{"compound": "pristine TiN(100)", "system": "tricarbonyl(1,3-cyclohexadiene)ruthenium adsorbed on a full inhibitor layer of butylphosphonic acid (bound by BuPO3H2 → PC4H10O3* + ½ H2; 5.6 per nm²), 1.78 nm² surface unit cell", "method": "r2SCAN+rVV10", "remark": "its electronic state is in doubt", "nearest-neighbor distance from the molecule's O to inhibitor H [Å]": 2.66, "Ru height of the precursor above the pristine layer's top heavy atom [Å]": 3.8, "net Bader charge of the adsorbed molecule [e]": -0.01}
{"compound": "clean molybdenum (110) surface", "system": "Mo(CO)6 adsorbed on a full inhibitor layer of 1-octanethiol (bound by OctSH → C8H17S* + ½ H2; 5.9 per nm²), less one molecule per cell,, 1.54 nm² surface unit cell", "method": "r2SCAN+rVV10", "remark": "the reference layer relaxed to a lower form", "nearest-neighbor distance from the molecule's O to inhibitor H [Å]": 2.56, "Mo height of the precursor above the pristine layer's top heavy atom [Å]": 2.2, "net Bader charge of the adsorbed molecule [e]": -0.10}